Calculated properties

compound; space group; theory; remark; result
AgClO4·H2O; Pbca, #61; r2SCAN+rVV10; -; "Ag 4d orbital occupancy per atom 9.9; VBM-referenced center of mass of the occupied Ag 4d partial DOS -0.86 eV; H 1s orbital occupancy per atom 0.3; VBM-referenced center of mass of the occupied H 1s partial DOS -7.91 eV; Cl 3p orbital occupancy per atom 1.4; VBM-referenced center of mass of the occupied Cl 3p partial DOS -8.63 eV"
Dy2Ni3B6; Cmmm, #65; r2SCAN meta-GGA; -; "free-carrier plasma frequency 3.31 eV; √⟨v_F²⟩ 3.78 ×10⁵ m/s; resistivity–mean free path product (ρλ) 18.6 ×10⁻¹⁶ Ω m²; min. plasma freq. 2.76 eV; Drude plasma energy (maximum over directions) 3.60 eV; ρλ product along the best axis 16.0 ×10⁻¹⁶ Ω m²"
Sc3Si5; P-62m, #189; r2SCAN meta-GGA; metallic, and in good metals electrons carry most of the heat; "electron thermal conductivity k_e at room temperature (WF law) 18 W m⁻¹ K⁻¹; B/G 1.30; v_l 7.76 km/s; transverse speed of sound 4.79 km/s; average acoustic velocity 5.28 km/s; Debye characteristic temperature 615 K; lower limit of lattice thermal conductivity 1.5 W m⁻¹ K⁻¹"
spinel Li2NiMn3O8; -; r2SCAN+U; -; "electron effective mass m_n* (density of states) 1.6 m_0; CB effective density of states at room temperature 5.2e+19 cm^-3; energy difference from the first conduction band to the next with the same spin 0.00 eV; energy offset to the CBM of the other spin channel 0.68 eV; hole mass 16 m_0; valence-band density-of-states effective mass 19 m_0"